Computed values

1. bcc Mo(110) / D022 Al3Ta(112) junction, bottom layer first, 12 lower to 3 upper surface cells, strain at most 1%, close-packed rows parallel: PBEsol + spin-orbit coupling + Landauer transport (remark: the same calculation in r2SCAN missed its lab check on sharp joins of pure metals; an idealized interface; sensitive to the cell, as the crystal has few channels) RA product 9.22 fΩ m², mean electron reflection probability for incidence from the lower Mo 94.2 %, R̄ for electrons incident from the upper Al$_{3}$Ta 35.2 %, area-normalized Landauer conductance 0.07011 ×10¹⁵ S/m²
2. Si substituting for Mo at the asymmetric 60° grain boundary (-9 3 4)/(-5 -1 20) in C11b MoSi2, lowest-energy candidate structure, antisites per unit area: 3.32 nm⁻²: PBEsol + Landauer transport (remark: the same calculation in r2SCAN missed its lab check on pure metals' clean boundaries; a lower structure may exist; sensitive to the cell, as the crystal has few channels) RA product 22.1 fΩ m², R̄ (incident from ($\bar{9}$ 3 4) grain) 73.4 %, R̄ (incident from ($\bar{5}$ $\bar{1}$ 20) grain) 78.2 %, area-normalized Landauer conductance 0.03427 ×10¹⁵ S/m²
3. the Σ33 (714)[11-2] symmetric tilt grain boundary in CsCl-type RhAl: r2SCAN + Landauer transport (remark: this method missed its lab check on pure metals' clean boundaries; may not be converged) RA product 3.72 fΩ m², 1 − T̄ (T̄ = mean electron transmission probability) 61.6 %, area-normalized Landauer conductance 0.1654 ×10¹⁵ S/m²
4. Σ43 (335)[1-10] symmetric tilt grain boundary in bcc Ta: r2SCAN + Landauer transport (remark: this method missed its lab check; a lower structure may exist; may depend on the cell's size) RA product 0.559 fΩ m², 1 − T̄ (T̄ = mean electron transmission probability) 49.0 %, area-normalized Landauer conductance 0.8769 ×10¹⁵ S/m²
5. Σ67 (337)[1-10] symmetric tilt grain boundary in fcc Rh: PBEsol + Landauer transport (remark: the same calculation in r2SCAN missed its lab check; a lower structure may exist) RA product 0.315 fΩ m², 1 − T̄ (T̄ = mean electron transmission probability) 42.3 %, area-normalized Landauer conductance 1.342 ×10¹⁵ S/m²
6. N-terminated rock-salt TaN(111) / C11b MoSi2(110) junction, stacking from bottom to top, 7:3 coincidence cell, strain ≤ 2.6%, close-packed rows rotated by 19° from one crystal to the next: LAK + Landauer transport (remark: the same calculation in r2SCAN missed its lab check on sharp joins of pure metals; an idealized interface; sensitive to the cell, as the crystal has few channels) RA product 27.7 fΩ m², average reflected fraction of electrons incident from the lower TaN crystal 98.2 %, R̄ for electrons incident from the upper MoSi$_{2}$ 71.2 %, area-normalized Landauer conductance 0.03053 ×10¹⁵ S/m²
7. symmetric tilt grain boundary in hcp Ru with tilt axis [1$\bar{2}$10] and grain boundary plane (30$\bar{3}$5): r2SCAN + Landauer transport (remark: this method missed its lab check; may not be converged) RA product 0.661 fΩ m², 1 − T̄ (T̄ = mean electron transmission probability) 53.1 %, area-normalized Landauer conductance 0.8029 ×10¹⁵ S/m²
8. [001] symmetric tilt grain boundary Σ17(410) of fcc iridium: r2SCAN + Landauer transport (remark: this method missed its lab check; may not be converged) RA product 0.623 fΩ m², 1 − T̄ (T̄ = mean electron transmission probability) 55.9 %, area-normalized Landauer conductance 0.8977 ×10¹⁵ S/m²